Computed values

1. bismuth diselenide [C2/m], 2D sheet, 2-layer: HSE06+D3 mean distance to the nearest neighbour 2.557 Å, height between the outermost atoms 8.309 Å, mean spacing of the layers 5.099 Å
2. ZrHf4C2N3 [I4mm], (110) face, film thickness 6.8 Å: r²SCAN mean distance to the nearest neighbour 2.212 Å, distance between the film's outermost nuclei 4.801 Å, shortest distance between two atoms 2.121 Å
3. Ce2Si7 [Cmmm], (110) surface, 22.8 Å film: r²SCAN mean distance to the nearest neighbour 2.613 Å, distance between the film's outermost nuclei 22.23 Å, shortest distance between two atoms 2.395 Å
4. ordered PtS0.5Se0.75Te0.75 [Cm], 2D sheet, 2-layer: r2SCAN+D3(BJ) mean distance to the nearest neighbour 2.510 Å, height between the outermost atoms 18.61 Å, mean spacing of the layers 10.55 Å